Computed values

crystal	symmetry	system	method	carbon-13 contact hyperfine coupling [MHz]	¹³C anisotropic hyperfine parameter b (A∥ = a + 2b) [MHz]	net spin within the atom's Voronoi cell [electrons]
C	Fd-3m	Zr on C's site, charge +1, spin 1/2, about Cs symmetry, nucleus: C with 4 C at 1.49 to 1.58 Å and 1 Zr at 2.54 Å, 1.49 Å from the atom with the most spin, mean of 2 alike	DD-PBE0 on HSE06 geometries	-5.14	3.09	0.017